{"compound": "rhombohedral ordered In0.2Ga0.8P", "space_group": "R3m, No. 160", "method": "DFT-PBE", "me* [m_e]": 0.09}
{"compound": "tetragonal ordered Cd0.5Zn0.5O", "space_group": "P-4m2, No. 115", "system": "(100) biaxial strain, ε∥ = +1%, ε⊥ = 0", "method": "DFT-PBEsol", "E_strained − E_unstrained [meV atom⁻¹]": 2.268, "average in-plane stress (tensile positive) [GPa]": 2.584}
{"compound": "cubic selenium", "space_group": "Pm-3m, No. 221", "method": "revPBE", "remark": "doubtful: it includes the strain energy of another functional's geometry", "total-energy difference E − E_C2/m [meV atom⁻¹]": 7.10}
{"compound": "tetragonal HfSn3S8", "space_group": "I-42m, No. 121", "method": "hybrid DFT (HSE06)", "calculated lowest direct bandgap [eV]": 0.401}
{"compound": "tetragonal KSn2Cl5", "space_group": "I4/mcm, No. 140", "system": "under 4 GPa pressure", "method": "DFT-PBE", "me* [m_e]": 0.46}
{"compound": "Ni7Ag2Cu19", "space_group": "P4/mmm", "method": "DFT-PBE", "largest local spin magnetic moment μ_spin [μ_B]": 0.000}
{"compound": "trigonal RbTlSnF6", "space_group": "P3m1, No. 156", "system": "lattice fixed to that of CsTlSnF6", "method": "AM05", "me* [m_e]": 1.92}
{"compound": "monoclinic ordered Mo0.25W0.75S1.5Se0.5", "space_group": "Cm, No. 8", "system": "-1.6% [001] uniaxial strain", "method": "PBE+D3(BJ)", "calculated electronic band gap [eV]": 0.80}
{"compound": "TiOs2", "space_group": "P63/mmc", "method": "DFT-PBEsol", "N(E) within ~0.4 eV of EF [states/eV per atom]": 0.993}
{"compound": "Sn2Ge3Si3", "space_group": "Cm", "method": "PET-MAD-S 1.6 (machine-learned potential)", "lowest q = 0 optical phonon frequency ν_opt (minus sign if imaginary) [cm^-1]": 43.64}
{"compound": "zinc-blende gallium nitride", "space_group": "F-43m, No. 216", "system": "(001) biaxial strain, ε = +0.8%", "method": "DFT-PBEsol", "static dielectric constant κ": 10.6, "expt.": "unstrained GaN (zincblende, F-43m): static permittivity 9.4 (300 K)"}
{"compound": "Sn2N2S", "space_group": "Immm", "method": "DFT-PBEsol", "theoretical density [g cm⁻³]": 5.868, "average nearest-neighbor distance [Å]": 2.243, "lattice parameter a [Å]": 3.505, "b [Å]": 4.173, "c [Å]": 11.51, "average nearest-neighbor distance at the 4-coordinate Sn site [Å]": 2.169}
{"compound": "tetragonal LuTiAl2O6", "space_group": "P4/mmm, No. 123", "system": "lattice fixed to that of LuYAl2O6", "method": "DFT-PBEsol", "N(E) within ~0.2 eV of EF [states/eV per atom]": 0.305, "DOS spin polarization near EF [%]": 99.97, "largest local spin magnetic moment μ_spin [μ_B]": 0.987}
{"compound": "monoclinic Pd2GeBi", "space_group": "Cm, No. 8", "method": "PW91", "remark": "doubtful: it includes the strain energy of another functional's geometry", "ΔEf [eV per atom]": -0.22}
{"compound": "rhombohedral Cd4Hg3SeTe6", "space_group": "R3m, No. 160", "method": "Stillinger-Weber (force field)", "Hill shear modulus [GPa]": 18.38, "E_VRH [GPa]": 48.39, "C11 [GPa]": 70.69, "C12 [GPa]": 31.69, "C13 [GPa]": 29.33, "C33 [GPa]": 73.49}
{"compound": "monoclinic TiSi3O8", "space_group": "C2/m, No. 12", "method": "rigid-ion Morse (force field)", "cell volume per atom [Å³ per atom]": 8.9}